DFT results

Compound; Symmetry; Functional; Remark; Result
orthorhombic Li2AgBr2Cl; #36; r2SCAN meta-GGA; -; r2SCAN gap without the coupling 3.70 eV
triclinic CH4O7P2Pu; #2; r²SCAN+rVV10; -; magnetisation 0.29 T
orthorhombic Er3Rh3Ga8; #71; r2SCAN meta-GGA; metallic, and in good metals electrons carry most of the heat; "bulk over shear modulus 2.00; longitudinal sound speed 4.40 km/s; transverse sound speed 2.41 km/s; mean sound speed 2.69 km/s; Debye temperature 308 K; minimum lattice thermal conductivity 0.76 W/(m K)"
rhombohedral YCoNi2Ga4; #166; r2SCAN meta-GGA; -; "mean Bader charge (Y) 1.66 e; mean Bader charge (Co) -0.21 e; mean Bader charge (Ni) -0.54 e; mean Bader charge (Ga) -0.09 e"